Computed values

monoclinic TiW2Ge3Si3 [Cm]
functional: DFT (PBEsol)
average distance from the Ti site to its 10 nearest neighbors: 2.669 Å

TiVMoSi6 [P2]
functional: DFT (PBE)
average distance from the Ti site to its 10 nearest neighbors: 2.639 Å